Computed values

## hexagonal-diamond germanium [P6_3/mmc, #194], (0001) face, 6.6 Å layer with hydrogen surface passivation
r2SCAN results
E_surf with the bulk solid and H2 molecules as reference states: 0.273 J/m2

## 4H-silicon carbide, (10-10) face, 5.4 Å layer with hydrogen surface passivation
PET-OMAD-S+D3(BJ) (machine-learned potential) results
E_surf with the bulk solid and H2 molecules as reference states: 0.324 J/m2

## silicon-I, (001) face, 20.5 Å layer with hydrogen surface passivation
PET-OMat-S (machine-learned potential) results
E_surf with the bulk solid and H2 molecules as reference states: 0.381 J/m2

## 2H-Si0.5Ge0.5, (10-10) face, 10.3 Å layer with hydrogen surface passivation
PBEsol results
remark: doubtful: it includes the strain energy of another functional's geometry
E_surf with the bulk solid and H2 molecules as reference states: 0.219 J/m2